Calculated properties

hexagonal Ga2Ir(10-10) slab in P-62m, No. 189, 6.1 Å film by HISS (remark: doubtful: it includes the strain energy of another functional's geometry) → surface energy 1.56 J/m^2
Ag in Fm-3m, (311) surface, 8.6 Å film by SCC-DFTB (tight binding) → surface energy 1.25 J/m^2; vs lab value: Ag (Fm-3m): mean surface energy = 1.14 J/m² (crystal-vapor)
tetragonal BaPtZn3(100) slab in I4mm, No. 107, 4.4 Å film by DFT-LDA (remark: doubtful: it includes the strain energy of another functional's geometry) → surface energy 1.22 J/m^2
hexagonal Br2HK(11-20) slab in P6_3/mmc, No. 194, 10.2 Å film by GGA-PBEsol → surface energy 0.10 J/m^2
Ba2Mg2ScBi4 in C2/m, (001) surface, 14.4 Å film by r2SCAN+SOC (remark: doubtful: it includes the strain energy of another functional's geometry) → surface energy 0.47 J/m^2
tetragonal Ge2LaRhZn(100) slab in I-4m2, No. 119, 8.3 Å film by GGA-PBEsol → surface energy 1.32 J/m^2
orthorhombic Pt3Ti2(010) slab in Cmcm, No. 63, 7.1 Å film by r²SCAN → surface energy 1.61 J/m^2
orthorhombic Ir2Si(001) slab in Pnma, No. 62, 15.3 Å film by DFT-LDA (remark: doubtful: it includes the strain energy of another functional's geometry) → surface energy 2.47 J/m^2
tetragonal O4Sr2Tc(001) slab in I4/mmm, No. 139, 19.2 Å film by DFT-LDA (remark: doubtful: it includes the strain energy of another functional's geometry) → surface energy 0.95 J/m^2
tetragonal HfN3Y2(001) slab in I4/mmm, No. 139, 14.1 Å film by PET-OMAD-S (machine-learned potential) → surface energy 0.96 J/m^2
orthorhombic Au3O2Rb5(100) slab in Pbam, No. 55, 7.3 Å film by AM05 (remark: doubtful: it includes the strain energy of another functional's geometry) → surface energy 0.28 J/m^2
orthorhombic ordered Mg0.5Cd0.5Te(110) slab in Pmn2_1, No. 31, 11.9 Å film by vdW-DF-cx (remark: doubtful: it includes the strain energy of another functional's geometry) → surface energy 0.36 J/m^2
orthorhombic Ga2SrZn(010) slab in Cmcm, No. 63, 10.6 Å film by GGA-PBEsol → surface energy 0.68 J/m^2
Co3Ni in Pmmn, (001) surface, 12.8 Å film by r²SCAN → surface energy 2.41 J/m^2
BaCa2P2 in P-3m1, (10-11) surface, 7.2 Å film by optB88-vdW (remark: doubtful: it includes the strain energy of another functional's geometry) → surface energy 0.59 J/m^2
hexagonal GaLaRh(10-10) slab in P-62m, No. 189, 6.1 Å film by r²SCAN → surface energy 1.11 J/m^2